{"formula": "CH2OH adsorbed on Mo(321) with a precoverage of 3.6 N(CH3)2 nm⁻²", "case": "1.11 nm² surface supercell", "xc": "rev-vdW-DF2", "remark": "this method missed its lab check on clean surfaces", "formation energy E_f with respect to gaseous CH4, H2O and H2 [eV]": 1.42, "E_ads − E_ads(clean surface), positive if weaker [eV]": 1.12}
{"formula": "CH3CHI adsorbed on Rh(111) precovered with 1.3 hfac per nm²", "case": "1.57 nm² cell, hfac: hexafluoroacetylacetonate", "xc": "r2SCAN+rVV10//rev-vdW-DF2", "remark": "the same calculation in rev-vdW-DF2 missed its lab check on clean surfaces; the slab's lower magnetic state isn't used", "formation energy E_f with respect to gaseous CH4, HI and H2 [eV]": -0.01}
{"formula": "Al(CH3) adsorbate on the RhAl(110) slab with mixed Al–Rh termination and a pre-existing C adlayer of 8.9 atoms/nm²", "case": "1.01 nm² surface supercell", "xc": "r2SCAN+rVV10//rev-vdW-DF2", "remark": "the same calculation in rev-vdW-DF2 missed its lab check on clean surfaces; the surface itself rearranges; the layer rearranges into a lower form than its reference; may include a further rebuilding of the surface; the layer is metastable", "reaction energy of formation from solid aluminum, gaseous CH4 and gaseous H2 [eV]": -1.85, "E_ads − E_ads(clean surface), positive if weaker [eV]": -0.84}
{"formula": "cyclo[CCHCHCHCH] adsorbed on Si-terminated NiSi2(111) precovered with 15.6 Si per nm²", "case": "1.15 nm² surface supercell", "xc": "optB88-vdW//rev-vdW-DF2", "remark": "the same calculation in rev-vdW-DF2 missed its lab check on clean surfaces; the surface itself rearranges; the layer rearranges into a lower form than its reference", "ΔE_form (ref. CH4(g) and H2(g)) [eV]": 4.86}
{"formula": "N on O's site in amorphous Ga-Zn oxide (Ga:Zn = 2:1)", "case": "at an O site originally bonded to Ga at 1.82 Å, Ga at 1.95 Å, Zn at 1.98 Å, Fermi level at the conduction band minimum, against ½N2 and ½O2", "xc": "DFT (r2SCAN)", "remark": "a learned potential made the glass; not checked against measurements, and a related check on crystals missed; a single hole may be bound too weakly; one site in one model", "E^f (q = 0) [eV]": 4.24}
{"formula": "In vacancy near the heterointerface of In0.5Ga0.5As grown pseudomorphically on InP(001)", "case": "6.7 Å into the InP from interface 1, at a site bonded to 4 P, Fermi level at the VBM of In0.5Ga0.5As, against tetragonal In", "xc": "HISS", "remark": "one site in one model; the defect moves or rebonds away from this site; not converged with the cell's size; a hybrid's energy for a metal is a doubtful reference; not checked against measurements", "defect formation energy E_f for q = -1 [eV]": 5.60}
{"formula": "an N vacancy near the interface of SiO2 on the polar faces of Al0.25Ga0.75N", "case": "0.7 Å into the Al0.25Ga0.75N from interface 2, the N face, (000-1), of Al0.25Ga0.75N against SiO2, at a site bonded to 1 Al + 2 Ga + 1 Si, Fermi level at the VBM of Al0.25Ga0.75N, against N2 molecules", "xc": "DFT (r2SCAN)", "remark": "one site in one model; the defect moves or rebonds away from this site; includes a wider rearrangement of the stack; not checked against measurements", "defect formation energy E_f for q = +3 [eV]": -1.07}
{"formula": "interstitial Zn near the interface of amorphous Al2O3 on amorphous InGa3Zn2O8", "case": "4.7 Å into the amorphous InGa3Zn2O8 from interface 2, bonded to 5 O at charge +2, Fermi level at the VBM of amorphous InGa3Zn2O8, against hcp Zn", "xc": "DFT (r2SCAN)", "remark": "one site in one model; includes a wider rearrangement of the stack; the defect moves or rebonds away from this site; not converged with the cell's size; not checked against measurements", "defect formation energy E_f for q = +2 [eV]": -3.94}
{"formula": "Al(Me-amd)Cl adsorbed on Al-terminated Ni2Al3(10-11)", "case": "Me-amd: N,N'-dimethylacetamidinate", "xc": "rev-vdW-DF2", "remark": "this method missed its lab check", "formation energy w.r.t. Al(s) + CH4(g) + NH3(g) + HCl(g) + H2(g) [eV]": -0.06}
{"formula": "hafnium carbide (HfC)", "sg": "Fm-3m, #225", "case": "neutral Hf vacancy defect, Δμi ≤ 0 and vacancy E_f ≥ 0 as the only bounds on the rich limits, no limits from other compounds", "xc": "RPBE on r2SCAN geometries", "remark": "not checked against measurements; the vacancy reconstructs", "formation energy in the Hf-rich limit [eV]": 7.36, "formation energy in the C-rich limit [eV]": 6.24}
{"formula": "NiCl adsorbate on the NiAl(110) slab with mixed Al–Ni termination and a pre-existing adlayer of 3.2 CH3CH(CH2)CH3 units per nm²", "case": "0.94 nm² surface supercell", "xc": "rev-vdW-DF2", "remark": "this method missed its lab check on clean surfaces", "reaction energy of formation from solid nickel, gaseous HCl and gaseous H2 [eV]": -0.69, "E_ads − E_ads(clean surface), positive if weaker [eV]": -0.20}
{"formula": "Ti(N(CH3)2)3Cp adsorbed on Si-terminated C54-TiSi2(111) precovered with 4.4 I per nm²", "case": "1.82 nm² surface supercell", "xc": "r2SCAN+rVV10//rev-vdW-DF2", "remark": "the same calculation in rev-vdW-DF2 missed its lab check on clean surfaces", "formation energy E_f with respect to Ti(N(CH3)2)3Cp(g) [eV]": -0.60}
{"formula": "near-interface carbon interstitial in SiO2/4H-SiC(1-100)", "case": "6.2 Å into the 4H-SiC from interface 2, bonded to 1 C + 2 Si at charge +2, bonded to 4 Si at charge -2, Fermi level at the VBM of 4H-SiC, against graphite", "xc": "DFT (r2SCAN)", "remark": "one site in one model; the defect moves or rebonds away from this site; not checked against measurements", "defect formation energy E_f for q = -2 [eV]": 10.79}
{"formula": "interstitial O near the interface of SiO2 on Si0.5Ge0.5(001) strained to Si", "case": "1.9 Å into the amorphous SiO2 from interface 1, bonded to 2 Si at charge 0, Fermi level at the VBM of Si0.5Ge0.5, against O2 molecules", "xc": "DFT (r2SCAN)", "remark": "one site in one model; not checked against measurements", "defect formation energy E_f for q = 0 [eV]": -4.51}
{"formula": "V_O containing one H in amorphous In_1Ga_1Sn_1O_x", "case": "averaged over sites, Fermi level at EC, chemical potentials from ½O2 and ½H2", "xc": "hybrid DFT (HSE06)", "remark": "a learned potential made the glass; not checked against measurements", "E^f (q = +1) [eV]": 3.29}
{"formula": "an As vacancy near the interface of pseudomorphic Al0.25Ga0.75As on GaAs(001)", "case": "5.0 Å into the Al0.25Ga0.75As from interface 1, at a site bonded to 1 Al + 3 Ga, Fermi level at the VBM of GaAs, against grey As", "xc": "HISS", "remark": "one site in one model; includes a wider rearrangement of the stack; not converged with the cell's size; not checked against measurements", "defect formation energy E_f for q = -2 [eV]": 6.74}